{"compound": "reaction Cu(cyclo[CH2CH2CHCHCH2CHCHCH])(hfac)* → Cu(hfac)* + cyclo[CH2CH2CHCHCH2CHCHCH]* on Cu(111)", "system": "hfac: hexafluoroacetylacetonate", "method": "harmonic transition-state theory on RPBE//rev-vdW-DF2", "remark": "no saddle, as the path falls straight to the products", "log10 of the forward rate constant in s⁻¹ at 200 °C": 11.5, "log10 of the forward rate constant in s⁻¹ at 300 °C": 11.6, "log10 of the forward rate constant in s⁻¹ at 400 °C": 11.6, "base-10 logarithm of the per-site reverse rate constant in s⁻¹ at 300 °C and unit coverages": 6.0}
{"compound": "dissociation of Mo(CO)₄(NH₃)⁺ into Mo(CO)₃(NH₃)⁺ and CO in the gas phase", "method": "ωB97M-V//ωB97X-D3(BJ)", "remark": "not checked against measurements; far from the other functionals", "dissociation energy at 0 K [eV]": 1.31}
{"compound": "[Sn(C₂H₄O₇P₂)(H₂O)₂]²⁻ dianion in the aqueous phase", "system": "distorted seesaw, singlet, ligand bound by 2 phosphoryl O, protonated at alcohol O; ligand, in any protonation state: 1-hydroxyethane-1,1-diphosphonate", "method": "B3LYP-D4/C-PCM with no outer waters", "bond length from Sn to the ligand's phosphoryl O [Å]": 2.135, "shortest Sn–OH2 bond length [angstrom]": 2.478, "longest Sn–OH2 bond length [angstrom]": 2.553}
{"compound": "H-transfer step from adsorbed C₂H₂ to the Rh(111) surface, C₂H₂* → CHC* + H*", "method": "harmonic transition-state theory on rev-vdW-DF2", "remark": "this method missed its lab check on barriers", "log10 of the forward rate constant in s⁻¹ at 200 °C": 4.6, "log10 of the forward rate constant in s⁻¹ at 300 °C": 6.2, "log10 of the forward rate constant in s⁻¹ at 400 °C": 7.3, "base-10 logarithm of the per-site reverse rate constant in s⁻¹ at 300 °C and unit coverages": 7.3, "base-10 logarithm of the reactive sticking coefficient at 300 °C": 0.0}
{"compound": "bare Pt(111)", "system": "inhibitor layer of pyridine (bound by pyridine → C5H4N* + ½ H2), 1.67 nm² cell", "method": "optB88-vdW//r²SCAN+rVV10", "remark": "r2SCAN+rVV10 missed its lab check on layers' densities and losses", "reaction energy per added molecule from 3.6 to 4.2 per nm² [eV]": -0.77, "reaction energy per added molecule from 4.2 to 4.8 per nm² [eV]": -0.10}
{"compound": "a-SiO₂ with a surface OH coverage of 4.1 per nm²", "system": "reaction O-H* + Hf(NMe2)4 → O-Hf(NMe2)3* + HNMe2 (Hf(NMe2)4 = tetrakis(dimethylamido)hafnium) at a full inhibitor layer of trimethoxy(phenyl)silane (bound by SiPh(OMe)3 + H* → SiC8H11O2* + CH4O; 2.1 per nm²), less one molecule per cell,, in-plane cell area 1.45 nm², pressure of the gas 10 Pa", "method": "transition-state theory on ωB97M-V//r²SCAN+rVV10", "remark": "not checked against measurements; one patch of a glass that a learned potential made; the reference layer relaxed to a lower form; the slab has a lower form; with estimated vibrations", "Arrhenius activation energy for desorption of the gaseous product at 250 °C [eV]": 0.77, "common logarithm of k_des in s⁻¹ for the volatile product at 250 °C": 8.6}
{"compound": "reaction Ir(C2H4)2(Cp)* + O* → Ir(cyclo[CCHCHCHCH])(C2H4)2* + OH* on Ir(111)", "method": "RPBE//rev-vdW-DF2", "remark": "this method puts whole depositions too far uphill", "ΔrE for separately adsorbed species [eV]": -1.42}
{"compound": "W on In's site with added H near the interface of amorphous Al2O3 on amorphous In3GaZn2O8", "system": "6.5 Å into the amorphous In3GaZn2O8 from interface 1", "method": "HSE06", "remark": "one site in one model", "net spin magnetic moment in charge state +3 [Bohr magnetons]": 1, "largest Hirshfeld atomic magnetic moment, on W, in charge state +3 [Bohr magnetons]": 0.76}
{"compound": "HI adsorbed at the Ni-terminated (100) face of δ-Ni₂Si, with axes b < a < c", "method": "rev-vdW-DF2", "ΔZPE of adsorption [eV]": 0.03, "total net Bader charge summed over the adsorbate atoms [e]": 0.11, "adsorbate-induced work function change, one adsorbate per 1.05 nm² [eV]": -0.59, "upper end of the adsorbate's harmonic vibrational spectrum [cm⁻¹]": 2070}
{"compound": "SrHfO₃ perovskite", "system": "(001) thin film at a biaxial misfit strain of 0%, Pnma symmetry", "method": "HSE06 on r²SCAN+rVV10 geometries", "remark": "not checked against measurements", "computed electronic band gap [eV]": 5.8}
{"compound": "fluorite-type CoSi2", "space_group": "Fm-3m", "system": "As migration by the vacancy mechanism, path: the lowest for long-range travel, on Si's site, paired with a vacancy of Si", "method": "PBEsol", "remark": "a rival form or path lies close; not checked against measurements", "lowest principal value of the migration dipole tensor, P_saddle − ⟨P_ground⟩ with the ground state averaged over its orientations (positive when it dilates the lattice) [eV]": -3.7, "ΔP2 (ΔP1 ≤ ΔP2 ≤ ΔP3), principal values of the saddle-point elastic dipole minus the orientation-averaged ground-state dipole, positive = expansive [eV]": -2.2, "largest principal value of the saddle-point elastic dipole tensor relative to the orientationally averaged ground-state dipole tensor (positive for lattice expansion) [eV]": 16.1}
{"compound": "clean surface of InGaZnO₄ in the amorphous phase", "system": "N atom (in C2H6N; bonded to 2 C, and to Ga of the surface) of the adsorbed product of the step Ta(NMe2)5 → Ta(NMe2)4* + NMe2*, adsorbate coverage of 0.86 per nm²", "method": "HSE06 ΔSCF on r²SCAN+rVV10 geometries", "remark": "its lab check passed, but had no case like this; one small patch, and a learned potential made the glass; the product may have lower forms", "BE(N 1s) relative to E_vac of the surface prior to adsorption (single-line experimental calibration) [eV]": 404.04}
{"compound": "monoclinic zirconia", "system": "C-on-O substitution (C_O), charge +1, spin 1/2, on the O site with 3 Zr at a mean 2.09 Å, about C1 symmetry, nucleus: O with 1 C at 1.38 Å and 3 Zr at 2.13 to 2.80 Å, 1.38 Å from the atom with the most spin", "method": "r²SCAN on HSE06 geometries", "remark": "this charge is never the stable one; in a test radical the isotropic part was over 25% off the all-electron value", "¹⁷O Fermi contact term [MHz]": -25.0, "b(¹⁷O) in A∥ = a + 2b [MHz]": -18.7}
{"compound": "O vacancy near the SiO₂/Si(001) interface (model 2)", "system": "0.3 Å into the amorphous SiO2 from interface 1, total charge 0, reaction: Si-Si + H2O → Si-OH + H-Si", "method": "r2SCAN", "remark": "one path at one site in one model; the bonds that change differ from those named; not checked against measurements", "formation energy of the initial state from the neutral site and gas-phase H₂O [eV]": -0.50, "transition-state energy relative to the isolated neutral site and gas-phase H₂O [eV]": -0.29, "energy change from the isolated neutral site and gaseous H₂O to the final state [eV]": -2.14}
{"compound": "gaseous Cr(nacnac)3", "system": "nacnac: N,N'-dimethyl-2,4-pentanediiminato", "method": "ωB97M-V//PBE0-D3(BJ)", "ground-state spin multiplicity, M = 2S + 1": 4}
{"compound": "indium zinc oxide (amorphous, 1 In per 1 Zn)", "system": "O atom (bonded to 2 In and 2 Zn; 3.50 Å from the defect) at an O vacancy holding one H (charge +1; as H on metal; the missing O was bonded to 4 In; nearest metals In at 2.1 Å, In at 2.2 Å, In at 2.2 Å, In at 2.4 Å and Zn at 3.5 Å)", "method": "HSE06 on r²SCAN geometries", "remark": "such values missed their lab check; a learned potential made the glass", "C_Q (e²qQ/h) of ¹⁷O [MHz]": -4.54}